First-principles data

Crystal & Case & Theory & Remark & Final-state energy with products adsorbed, relative to reactants at infinite separation [eV] & ΔE$_r$ for non-interacting reactants going to non-interacting products [eV] \\
\hline
amorphous HfO$_2$ surface bearing 6.7 OH groups per nm² & reaction O-[C6H12BO2]* + HfCl4 → O-HfCl3* + [C6H12BO2]Cl at a full inhibitor layer of pinacolborane (bound by HBpin + H* → BC6H12O2* + H2; 3.3 per nm²), surface cell area 1.19 nm² & r2SCAN+rVV10 & not checked against measurements; a surface atom is drawn up, over an unknown barrier; includes a rearrangement of the surface; one patch of a glass that a learned potential made; other bonds change too & 0.07 & 0.01 \\